Calculated properties

| Crystal | Symmetry | Theory | Result |
|---|---|---|---|
| In$_{3}$PAsSb | Imm2, no. 44 | PBE | a-axis length 4.431 Å; lattice parameter b 4.431 Å; unit-cell edge length c 18.75 Å; calculated density 5.160 g cm⁻³; average nearest-neighbor distance 2.682 Å; shortest bond length from Sb to its first coordination sphere 2.819 Å |
| Nb$_{2}$Mo$_{3}$ | C2/m, no. 12 | r2SCAN | a-axis length 13.19 Å; lattice parameter b 4.516 Å; unit-cell edge length c 2.789 Å; calculated density 9.562 g cm⁻³; average nearest-neighbor distance 2.750 Å; lattice parameter β (conventional cell) 98.18 degrees |
| CoHg5O6 | P3m1 | PBEsol | total magnetic moment per atom 0.3 μB/atom |
| Y$_{2}$AlSi$_{2}$ | Immm, no. 71 | PBE | average DOS within approximately ±0.2 eV of the Fermi level 0.469 states/eV per atom |